DFT results

r²SCAN run on tetragonal CsIr2Al9 (P4/mbm), hydrogen interstitial defect (H_i) finished: E_bind (single H interstitial) = 0.45 eV, relaxation volume of one H interstitial = 0.2 Å^3, change in total cell magnetisation on addition of one hydrogen atom = 0.00 μB
r²SCAN run on tetragonal SrPd2As2 (I4/mmm), hydrogen interstitial defect (H_i) finished: E_bind (single H interstitial) = -0.87 eV, relaxation volume of one H interstitial = 4.7 Å^3, change in total cell magnetisation on addition of one hydrogen atom = 0.00 μB
r²SCAN run on tetragonal LaCo9Si4 (I4/mcm), hydrogen interstitial defect (H_i) finished: E_bind (single H interstitial) = 0.20 eV, relaxation volume of one H interstitial = 2.8 Å^3, change in total cell magnetisation on addition of one hydrogen atom = 0.67 μB, drop in the cell's total magnetization with one H atom added = -0.67 μB
r²SCAN run on tetragonal PtCu2Be9 (P-4m2), hydrogen interstitial defect (H_i) finished: E_bind (single H interstitial) = -1.02 eV, relaxation volume of one H interstitial = 3.4 Å^3, change in total cell magnetisation on addition of one hydrogen atom = 0.00 μB
r²SCAN run on cubic Sc6Ti6Ta4C15 (Im-3m), hydrogen interstitial defect (H_i) finished: E_bind (single H interstitial) = 1.53 eV, relaxation volume of one H interstitial = -0.6 Å^3, change in total cell magnetisation on addition of one hydrogen atom = -0.79 μB
r²SCAN run on orthorhombic Y3Co (Pnma), hydrogen interstitial defect (H_i) finished: E_bind (single H interstitial) = 1.09 eV, relaxation volume of one H interstitial = 5.9 Å^3, change in total cell magnetisation on addition of one hydrogen atom = 0.20 μB
r²SCAN run on monoclinic LaMgB5O10 (P21/c), hydrogen interstitial defect (H_i) finished: E_bind (single H interstitial) = -2.68 eV, relaxation volume of one H interstitial = 1.3 Å^3, change in total cell magnetisation on addition of one hydrogen atom = 1 μB
r²SCAN run on alabandite (MnS), hydrogen interstitial defect (H_i) finished: E_bind (single H interstitial) = -1.94 eV, relaxation volume of one H interstitial = 5.6 Å^3, change in total cell magnetisation on addition of one hydrogen atom = 1 μB
r²SCAN run on TaNb5BiTe (Pmm2), interstitial H (remark: in a cell of 8 atoms) finished: E_bind (single H interstitial) = 0.04 eV, relaxation volume of one H interstitial = 3.6 Å^3
r²SCAN run on cubic Sr6ZrO8 (Fm-3m), hydrogen interstitial defect (H_i) finished: E_bind (single H interstitial) = -1.89 eV, relaxation volume of one H interstitial = 8.9 Å^3, change in total cell magnetisation on addition of one hydrogen atom = 1 μB
r²SCAN run on cubic LuMg2 (Fd-3m), hydrogen interstitial defect (H_i) finished: E_bind (single H interstitial) = 0.51 eV, relaxation volume of one H interstitial = 1.2 Å^3, change in total cell magnetisation on addition of one hydrogen atom = 0.00 μB
r²SCAN run on rhombohedral Ru3IrSi4 (R3), hydrogen interstitial defect (H_i) finished: E_bind (single H interstitial) = -0.95 eV, relaxation volume of one H interstitial = 3.4 Å^3, change in total cell magnetisation on addition of one hydrogen atom = 1.1 μB